Simulation summary

compound  system  theory  remark  substitution energy E_sub [eV]
Chevrel-phase Mo3S4  Br_{S} (3-fold site), 1 of 16 replaced  vdW-DF-C09  doubtful: it includes the strain energy of another functional's geometry  -0.35